DFT results

SrAuGaN (P4/nmm, no. 129) by DFT-PBEsol (remark: without LO-TO splitting) → highest optical phonon frequency at Γ 740 cm-1
CsAuCaTe2 (Cmme, no. 67) by vdW-DF3-opt2 → volume 38.1 A^3/atom
BeCdGeS3O (P1), -2% biaxial strain in the (010) plane by DFT (LDA) → calculated band gap Eg 1.62 eV
HfPt2Cu (I4/mmm, no. 139) by DFT-PBEsol → lowest optical phonon frequency at Γ (imaginary shown as negative) 116.7 cm-1
PbSi2Ge3 (Imm2, no. 44) by PET-OMAD-S (machine-learned potential) → K0 59 GPa
AgHS (Aem2, no. 39), +1.5% (100) biaxial strain by rVV10 (remark: without LO-TO splitting) → highest optical phonon frequency at Γ 2404 cm-1
Sr2SCl2 (R-3m, no. 166) by vdW-DF3-opt2 → lowest optical phonon frequency at Γ (imaginary shown as negative) 70.33 cm-1
Au2In3Ag (R3m) by DFT (r2SCAN) → phonon contribution to the basal-plane electrical resistivity at 300 K 7.994 μΩ cm, phonon-limited electrical resistivity ρc at 300 K 10.65 μΩ cm, electron-phonon interaction constant lambda 0.389, 300 K electron mean free path 14.73 nm
KLi2LaP2 (P-3m1, no. 164) by DFT-PBEsol → lowest optical phonon frequency at Γ (imaginary shown as negative) 85.44 cm-1, one-third of the trace of the high-frequency dielectric tensor 8.793, zero-frequency electronic refractive index (directional average) 2.965
ordered Rb0.5Na0.5CdP (P4mm, no. 99) by optB88-vdW → volume 26.0 A^3/atom
Ag2CdSiSe4 (I-42m, no. 121), +1% uniaxial deformation along [001], cell otherwise fixed by DFT-PBEsol → E_strain 0.555 meV atom⁻¹, uniaxial stress σ (positive in tension) 0.711 GPa
SrMgAuSiGe (C2221, no. 20) by DFT (r2SCAN) → density of states N(E) averaged over approximately EF ± 0.4 eV 0.226 states/eV per atom, maximum zone-centre vibrational frequency of the computational cell 350.3 cm-1, energy of mixing ΔE_mix (reference states: SrMgAuSi2 and SrMgAuGe2, both in space group I-4m2) -2.411 meV atom⁻¹
IrAlO4 (I41md, no. 109) by rev-vdW-DF2 → volume 9.9 A^3/atom
Lu2AlSn3O6 (C2/m) by MACE-MPA-0 (machine-learned potential) → lowest optical phonon frequency at Γ (imaginary shown as negative) 48.11 cm-1
Be2Hg2Zn3Te7 (R3m) by PBEsol0+SOC → volume 27.7 A^3/atom
Ta2BeCo3 (R-3m, no. 166) by r²SCAN+rVV10 (remark: doubtful: it includes the strain energy of another functional's geometry) → heat of formation -0.17 eV atom⁻¹
Sc2TiNbGe2 (P-4m2) by DFT (r2SCAN) → c-axis resistivity scaling figure of merit (ρ0λ) 27.65 10⁻¹⁶ Ω m²
NaAlAsH (P63mc, no. 186), P = 3 GPa by hybrid DFT (HSE06) (remark: without LO-TO splitting) → highest optical phonon frequency at Γ 1723 cm-1
LaYTl2S4 (P2/m) by LAK → effective mass of electrons 1.40 m_0
HfTi2Ru3Fe3Ge3 (Imm2, no. 44) by DFT-PBEsol → volume 13.1 A^3/atom
CuHg2AlSeS3 (Cm, no. 8) by hybrid DFT (HSE06) → effective mass of electrons 0.14 m_0
Sr4CdCuP2As2 (Pm) by rSCAN → density of states N(E) averaged over approximately EF ± 0.2 eV 0.387 states/eV per atom
YCuZn4 (R3m, no. 160) by SevenNet-l3i5 (machine-learned potential) (remark: without LO-TO splitting) → highest optical phonon frequency at Γ 234 cm-1
V4C2AsP3 (Pm) by rVV10 (remark: doubtful: the cell and its end members may not have kept one structure) → energy of mixing ΔE_mix (reference states: V2CAs2 and V2CP2, both in space group R-3m) 28.64 meV atom⁻¹